Formula	System	Functional	Remark	Adsorption energy before reaction, E(adsorbed) − E(separated) [eV]	net reaction energy including product desorption, from separated reactants to separated products [eV]	Reaction energy at the most stable site found, from separated reactants to separated products [eV]	Energy of the adsorbed products relative to the separated reactants, before desorption [eV]	Desorption energy of the gaseous product [eV]
alpha-cristobalite SiO2 (101) surface, single silanol coverage 4.9 /nm²	reaction CoCp(CO)2 → Co(C5H5)(CO)* + CO (neutral ligand's displacement), surface supercell of 1.63 nm²	RPBE//r²SCAN+rVV10	not checked against measurements	0.04	2.21	2.16	2.17	0.04